Calculated properties

[r²SCAN+U+rVV10] Fr3Fe2Cl9 (P63/mmc), at 300 K: force from third-order IFCs as % of that from second-order IFCs at classical thermal displacements = 24, percent of heat-carrying phonon scattering due to four-phonon processes = 13, coherences' conductivity κC as a percentage of total lattice thermal conductivity = 16
[r²SCAN] La3Ga5SiO14 (No. 143): Si–O nearest-neighbor distance = 1.61 Å, Ga–O nearest-neighbor distance = 1.81 Å, La–O nearest-neighbor distance = 2.35 Å
[r²SCAN] TlCrS2 (No. 160) (remark: without LO-TO splitting): maximum zone-center phonon frequency (no LO-TO splitting) = 317 cm-1
[r²SCAN] AgGaO2 (No. 160): powder d_eff = 21.4 pm/V, maximum SHG coefficient d for parallel pump and harmonic polarizations = 30.3 pm/V, Miller's ratio = 0.222 pm/V
[r²SCAN] Ti3O3N2 (No. 8), for T = 300 K: lattice thermal conductivity κL in the a direction = 8.2 W/m-K, κ_lat (b axis) = 9.9 W/m-K, κ_lat (c axis) = 10 W/m-K
[r²SCAN+U] h-MnInO3 (No. 185), for T = 600 K: force from third-order IFCs as % of that from second-order IFCs at classical thermal displacements = 23, percent of heat-carrying phonon scattering due to four-phonon processes = 15, coherences' conductivity κC as a percentage of total lattice thermal conductivity = 30
[r²SCAN and HSE06] Cr2VS4 (No. 8): largest longitudinal component of the piezoelectric stress tensor in any direction = 0.78 C/m2, maximum d33 over all directions = 5.5 pC/N, largest shear piezoelectric modulus d = 7.6 pC/N, magnitude of the piezoelectric charge constant under hydrostatic pressure = 1.7 pC/N, effective g33 along the optimum direction = 41.6 mV m/N, maximum thickness-mode electromechanical coupling coefficient k_t² = 2.3 %
[r²SCAN+U] Ba2Fe3O8 (P-1), at 600 K: lattice thermal conductivity κL = 1.9 W/m-K, κ_lat without phonon-isotope scattering = 1.9 W/m-K, phonon thermal conductivity κph in grains of size 100 nm = 1.7 W/m-K, lattice contribution to the thermal diffusivity = 0.68 mm²/s, constant-volume heat capacity = 2.76 MJ/(m³ K), heat-capacity-weighted phonon–phonon linewidth in per cent of frequency = 6.7
[r²SCAN] P2Te2O9 (No. 9): refractive index n for polarisation along θ = 16° from z, φ = 0° from x = 1.860, refractive index for polarisation parallel to the b-axis = 1.901, refractive index n for polarisation along θ = 74° from z, φ = 180° from x = 1.966
[r²SCAN+rVV10] Mg2P2Se6 (No. 148), for T = 300 K: median speed of the phonons responsible for heat conduction along the hardest heat-flow direction = 1.5 km/s, median lifetime of the phonons responsible for heat conduction along the hardest heat-flow direction = 46 ps
[r²SCAN+U] AgCo2F6 (P-1): vibrational contribution to the free energy at 50 K = 44 meV per atom, vibrational contribution to the free energy at 100 K = 42 meV per atom, vibrational contribution to the free energy at 200 K = 28 meV per atom, vibrational contribution to the free energy at 298 K = 5 meV per atom, vibrational contribution to the free energy at 600 K = -106 meV per atom, vibrational contribution to the free energy at 1000 K = -311 meV per atom
[r²SCAN+rVV10] Pt2Se3S (No. 164), for T = 300 K: lattice thermal conductivity κL = 33 W/m-K, κ_lat without phonon-isotope scattering = 34 W/m-K, phonon thermal conductivity κph in grains of size 100 nm = 14 W/m-K, lattice contribution to the thermal diffusivity = 18 mm²/s, constant-volume heat capacity = 1.86 MJ/(m³ K), heat-capacity-weighted phonon–phonon linewidth in per cent of frequency = 0.29
[r²SCAN] ζ-V2O5: high-frequency edge of the phonon DOS = 1137 cm-1, ωLO,max at Γ = 1132 cm-1, DOS-weighted average phonon frequency ωav = 421 cm-1, Debye characteristic temperature from the first moment of the phonon spectrum = 808 K, maximum phonon gap = 131 cm-1, E_ZPE = 78.4 meV per atom
[r²SCAN+rVV10] InSbSe2 (No. 166), for T = 300 K: heat-carrier mean free path (median) = 5.6 nm, median speed of heat-carrying phonons = 1.8 km/s, median lifetime of the phonons responsible for heat conduction = 2.9 ps
[r²SCAN+U] La3MnGa5O14 (P321), at 300 K: phonon frequency at 50% of cumulative κ_lat (grain size 100 nm) = 66 cm-1, phonon frequency at 90% of cumulative κ_lat (grain size 100 nm) = 301 cm-1
[r²SCAN+SOC] MoNiP8 (No. 163), positive charge carriers (holes) (remark: The undoped crystal's own electrons and holes change the coefficient by 10 μV/K or more up to 10²¹ per cm³ at 300 K, up to 10²¹ at 600 K and up to 10²¹ at 900 K, and the second set's often at heavier doping and lower temperature too. Those values hang on the overlap, and on giving electrons and holes the same relaxation time. r2SCAN can close a real gap. HSE06 gives these bands no gap): S (300 K, doping 1e+18 cm⁻³) = 10 uV/K, S (300 K, doping 1e+19 cm⁻³) = 11 uV/K, S (300 K, doping 1e+20 cm⁻³) = 17 uV/K, S (300 K, doping 1e+21 cm⁻³) = 36 uV/K